transition-state theory on PBEsol with r2SCAN+rVV10's prefactor run on single ruthenium adatom on tungsten (110) subjected to 3% in-plane biaxial compression (remark: not checked against measurements) finished: rate per path of hopping in the easiest direction (25 °C) = 0.0010 s⁻¹, rate per path of hopping in the easiest direction (100 °C) = 1.2 s⁻¹, rate per path of hopping in the easiest direction (250 °C) = 4000 s⁻¹, rate per path of hopping in the easiest direction (400 °C) = 350000 s⁻¹
rev-vdW-DF2//r2SCAN+rVV10 run on bare TiN(100) slab, reaction MoCl5 → MoCl5* (between the inhibitors) at a full inhibitor layer of methanethiol (bound by MeSH → CH3S* + ½ H2; 6.2 per nm²), 1.78 nm² cell (remark: not checked against measurements) finished: reaction energy (from the separated reactants to the adsorbed products) = -1.83 eV
ωB97M-V//r2SCAN+rVV10 run on α-cristobalite SiO2(101) terminated by 4.9 non-geminal single silanol groups per nm², reaction O-Hf(C5H5)(NMe2)2* + H2O2 → O-Hf(C5H5)(NMe2)(OOH)* + HNMe2 (co-reactant's ligand exchange; following O-H* + HfCp(NMe2)3 → O-Hf(C5H5)(NMe2)2* + HNMe2; the grafted Hf is bonded to one O of the surface), 1.63 nm² cell (remark: not checked against measurements) finished: adsorption energy before reaction (negative if bound) = -0.71 eV, reaction energy (from the separated reactants to the separated products) = -0.56 eV, reaction energy (from the separated reactants to the separated products, at the best site found) = -0.87 eV, reaction energy (from the separated reactants to the adsorbed products, before desorption) = -1.27 eV, desorption energy of the gaseous product = 0.72 eV
DD-RSH-CAM run on rhombohedral YOF (R-3m, no. 166), Hf on the Y site (remark: a charge may not be stable; this method missed its lab check on levels) finished: emission width at 300 K (hole capture at charge 0) = 0.74 eV
transition-state theory on r2SCAN+rVV10 run on β-Si3N4(0001) with 6.0 OH and 6.0 NH per nm², carrying the product of O-H* + MoF6 → O-MoF5* + HF, reaction MoF5* + H2 → MoHF4* + HF, 1.50 nm² cell, gas at 10 Pa (remark: not checked against measurements; the slab has a lower form) finished: Arrhenius activation energy of the reaction from the adsorbed state (250 °C) = 1.36 eV, log10 of the prefactor of the reaction from the adsorbed state in s⁻¹ (250 °C) = 9.9, log10 of the rate constant of the reaction from the adsorbed state in s⁻¹ (250 °C) = -3.2, log10 of the reverse rate constant in s⁻¹ (250 °C) = 6.8, Arrhenius activation energy of desorption of the gaseous product (250 °C) = 0.58 eV, log10 of the prefactor of desorption of the gaseous product in s⁻¹ (250 °C) = 16.0
B2GP-PLYP-D3(BJ)//ωB97X-D3(BJ) run on the gas-phase dissociative electron attachment e⁻ + GaFI2 → GaFI⁻ + I (remark: not checked against measurements) finished: thermochemical threshold energy at 0 K = -0.14 eV
r2SCAN on r2SCAN+rVV10 geometries run on hydrogenated amorphous SiCN with 39 atomic percent hydrogen (simulated as Si36N22C28H54), reaction Si-CH3 + H2S → Si-SH + CH4 of one molecule with one Si-CH3 bond, at one 1.85 Å bond picked as typical, with the attacked Si bonded to 1 H, 2 N and 1 C, and the leaving C to 3 H and 1 Si at angles of 110°, 111° and 111° to the bond (remark: not checked against measurements; the glass is a bond-switching model) finished: energy of the molecule beside the bond before it reacts (relative to the free gas and the empty glass) = -0.19 eV
r2SCAN run on amorphous InGaZnO4, O atom (bonded to 2 Ga and 1 Zn; 3.53 Å from the defect) at interstitial H (charge -1; as H on metal; nearest metals Zn at 1.6 Å, Ga at 1.7 Å, Zn at 3.0 Å, Zn at 3.2 Å and Ga at 3.3 Å) (remark: not checked against measurements; a learned potential made the glass; usually not the lowest form at this charge; without the cell's charged background, about 0.2 eV higher per unit of positive charge; with the core hole its sign may differ) finished: initial-state O 1s binding-energy shift (relative to its element's mean in the defect-free film) = -0.07 eV, initial-state O 1s binding-energy shift (relative to the same atom without the defect) = 0.01 eV
r2SCAN+rVV10 run on amorphous AlF3, reaction Al* + 3 F* + 3 SiBr4(g) → Al vacancy + AlBr3(g) + 3 SiFBr3(g) at a top Al atom (originally bonded to 5 F), 1.39 nm² cell (remark: this method missed its lab check on which materials etch; one site of one small amorphous model) finished: overall reaction energy per atom removed = 3.41 eV
r2SCAN ΔSCF on r2SCAN+rVV10 geometries run on clean Mo(110), surface Mo atom (bonded to 10 Mo, and to Ru of the adsorbate; level with the adsorbate-free surface's top heavy atom; one of 2 alike) beside intact adsorbed Ru(EtCp)2, coverage 0.89 per nm² (remark: its lab check passed, but had no case like this; partly dissociated, with a bond stretched by over 18%) finished: core-level Mo 3d5/2 binding energy (from the Fermi level, calibrated to one measured line) = 227.65 eV, core-level Mo 3d5/2 binding-energy shift (relative to the substrate's own line) = -0.24 eV, initial-state part of the Mo 3d5/2 shift (relative to the substrate's own line) = -0.12 eV, final-state (screening) part of the Mo 3d5/2 shift (relative to the substrate's own line) = -0.12 eV
HSE06 on r2SCAN geometries run on selenium-doped GaAs (F-43m) with a dopant concentration of 6.9×10²⁰ atoms/cm³ (3.12% of the arsenic replaced), periodic array of neutral dopants, at the undoped r2SCAN lattice, no spin-orbit coupling (remark: not checked against measurements) finished: shift on doping of the lowest level into which the conduction band edge splits = -0.127 eV, spectral weight of the lowest level into which the conduction band edge splits = 91 %, shift on doping of the second-lowest level into which the conduction band edge splits = 0.225 eV, spectral weight of the second-lowest level into which the conduction band edge splits = 8 %
PBEsol + Boltzmann transport with a constant mean free path run on HfOsGe (P-62m, no. 189), r2SCAN structure (remark: the same calculation in r2SCAN missed its lab check; a component's sign depends on the scattering that is assumed; so anisotropic that a polycrystal's value can lie far from the mean) finished: ordinary weak-field Hall coefficient at 295 K (negative if electron-like) (field along a) = -1.62 ×10⁻¹⁰ m³/C, ordinary weak-field Hall coefficient at 295 K (negative if electron-like) (field along c) = -21.0 ×10⁻¹⁰ m³/C, ordinary weak-field Hall coefficient at 295 K (negative if electron-like) (averaged over directions) = -8.08 ×10⁻¹⁰ m³/C